First-principles data

## O7Si2Y2 (space group Fd-3m), uniaxial [110] strain of +1%, laterally clamped
r²SCAN results
remark: doubtful
directionally averaged hole effective mass (harmonic mean): 1.506 mₑ

## CdLi2Te2 (space group P21/m), at p = 1.5 GPa
r²SCAN results
remark: doubtful
directionally averaged hole effective mass (harmonic mean): 0.424 mₑ

## CdMoO6Sr2 (space group Fm-3m), lattice fixed to that of Sr2UCdO6
PBEsol results
remark: doubtful
directionally averaged hole effective mass (harmonic mean): 1.677 mₑ

## CdI6K2Sn (space group R3), under biaxial strain of -2% in the (0001) plane
MGGAC results
directionally averaged hole effective mass (harmonic mean): 0.795 mₑ

## Cd2Mg4S3Se3 (space group P3m1)
EV93 results
directionally averaged hole effective mass (harmonic mean): 0.546 mₑ

## ClCsGeO6 (space group P312)
r²SCAN results
remark: doubtful
directionally averaged hole effective mass (harmonic mean): 5.649 mₑ

## Ca4SeSr2Te5 (space group C2/m), -1% uniaxial strain parallel to [010]
r²SCAN results
directionally averaged hole effective mass (harmonic mean): 0.376 mₑ
strain energy: 0.640 meV per atom
uniaxial stress σ (positive in tension): -0.583 GPa

## Ga3N2P (space group R32), lattice fixed to that of Ga3N2As
rVV10 results
directionally averaged hole effective mass (harmonic mean): 1.940 mₑ

## La2CoAlO6 (space group R-3)
r²SCAN results
directionally averaged hole effective mass (harmonic mean): 3.392 mₑ

## Ga3SbSe4Te2 (space group Cm), -0.8% uniaxial strain parallel to [100]
PBEsol results
remark: doubtful
directionally averaged hole effective mass (harmonic mean): 0.537 mₑ

## Ca2AuO2Cl (space group R-3m), -2% biaxial strain in the (0001) plane
rSCAN results
remark: doubtful
directionally averaged hole effective mass (harmonic mean): 0.810 mₑ

## Mo3S2Se4 (space group Cm)
r2SCAN+D3(BJ) results
directionally averaged hole effective mass (harmonic mean): 0.833 mₑ

## Sn3P4 (space group P-43m), +1.6% biaxial strain in the (111) plane
mBJ results
directionally averaged hole effective mass (harmonic mean): 0.369 mₑ
median energy of optical transitions: 3.995 eV

## CuGeLa3S7 (space group P63), lattice fixed to that of La3CuPbS7
r²SCAN results
directionally averaged hole effective mass (harmonic mean): 1.455 mₑ

## Al2Ga2N7Sc3 (space group R3m)
PBEsol results
directionally averaged hole effective mass (harmonic mean): 0.664 mₑ

## MgLa2ZrO6 (space group R-3), +1.5% biaxial strain in the (0001) plane
GAM results
directionally averaged hole effective mass (harmonic mean): 1.196 mₑ
strain energy: 4.937 meV per atom
half-trace of the in-plane stress tensor (compression negative): 4.532 GPa